When the acetylacetonate complex Co(acac)2 adsorbed at the Al/Co-terminated (110) face of CoAl (acac: acetylacetonate) is calculated with RPBE//rev-vdW-DF2 (remark: the same calculation in rev-vdW-DF2 missed its lab check; the program warned about an electronic state), the surface binding energy of the adsorbate, Eb (negative if bound) is 0.22 eV.
When HCl adsorbed on Si-terminated NbSi2(10-12) precovered with 3.9 SiCl per nm² (1.53 nm² cell) is calculated with r2SCAN+rVV10//rev-vdW-DF2 (remark: the same calculation in rev-vdW-DF2 missed its lab check on clean surfaces), the surface binding energy of the adsorbate, Eb (negative if bound) is -0.29 eV and the change in adsorption energy relative to the clean surface (positive = weaker binding) is -0.07 eV.
We ran optB88-vdW//rev-vdW-DF2 on N2 adsorbed on Rh(111) precovered with 1.9 (EtCp) per nm² (1.57 nm² cell) (remark: the same calculation in rev-vdW-DF2 missed its lab check on clean surfaces) and found that its surface binding energy of the adsorbate, Eb (negative if bound) is -0.65 eV.
When Al(N(CH3)2)3 adsorbed on Al-terminated RuAl(100) precovered with 3.1 N(CH3)2 per nm² (1.61 nm² cell) is calculated with optB88-vdW//rev-vdW-DF2 (remark: the same calculation in rev-vdW-DF2 missed its lab check on clean surfaces; the layer rearranges into a higher form than its reference, and a lower one may exist; the search may have missed a lower arrangement of the layer), the surface binding energy of the adsorbate, Eb (negative if bound) is -2.48 eV and the change in adsorption energy relative to the clean surface (positive = weaker binding) is 0.57 eV.
We ran rev-vdW-DF2 on Ru(dmbd)(CO)3 adsorbed on Ru(10-15) precovered with 5.9 O per nm² (1.69 nm² cell, dmbd: 2,3-dimethylbutadiene) (remark: this method missed its lab check on clean surfaces; the search may have missed a lower arrangement of the layer) and found that its surface binding energy of the adsorbate, Eb (negative if bound) is -3.24 eV.
When TaCl5 adsorbed on Al-terminated Al3Ta(110) precovered with 17.9 Ta per nm² (1.4 nm² cell) is calculated with rev-vdW-DF2 (remark: this method missed its lab check on clean surfaces; an adsorbed state may be short-lived; it may split as it lands), the surface binding energy of the adsorbate, Eb (negative if bound) is -6.76 eV and the change in adsorption energy relative to the clean surface (positive = weaker binding) is -4.46 eV.
When CH4 adsorption on the pristine 2×1 diamond(100) surface with symmetric dimers (coverage 0.99 per nm², intact) is calculated with HSE06-D3//r2SCAN+rVV10 (remark: the same calculation in r2SCAN+rVV10 missed its lab check), the adsorption energy, negative when adsorption is favourable is -0.15 eV.
When InMe3 adsorbed on bare InAs(110) (coverage 0.64 per nm², intact) is calculated with rev-vdW-DF2//r2SCAN+rVV10 (remark: the same calculation in r2SCAN+rVV10 missed its lab check; partly dissociated, with a bond stretched by over 18%; at best metastable, as a reacted form is lower in r2SCAN+rVV10), the adsorption energy, negative when adsorption is favourable is -1.03 eV.
We ran ωB97M-V//r2SCAN+rVV10 on NO adsorbed on bare hexagonal La2O3(0001) (coverage 0.83 per nm², intact) (remark: not checked against measurements) and found that its adsorption energy, negative when adsorption is favourable is -0.13 eV.
We ran r2SCAN+rVV10 on α-cristobalite SiO2(101) with 4.9 F per nm² and adsorbed MoCl5 (coverage 0.61 per nm², intact) (remark: not checked against measurements) and found that its adsorption energy, negative when adsorption is favourable is -0.51 eV.
When atomic I adsorbed on Ni/Si-terminated NiSi(111) precovered with 6.9 Cl per nm² (1.16 nm² cell) is calculated with optB88-vdW//rev-vdW-DF2 (remark: the same calculation in rev-vdW-DF2 missed its lab check on clean surfaces), the surface binding energy of the adsorbate, Eb (negative if bound) is -2.14 eV and the change in adsorption energy relative to the clean surface (positive = weaker binding) is 0.66 eV.
We ran r2SCAN+rVV10//rev-vdW-DF2 on Ir(EtCp)(cod) adsorbed on Ir(211) precovered with 7.7 O per nm² (1.82 nm² cell, cod: 1,5-cyclooctadiene) (remark: the same calculation in rev-vdW-DF2 missed its lab check on clean surfaces) and found that its surface binding energy of the adsorbate, Eb (negative if bound) is -2.73 eV.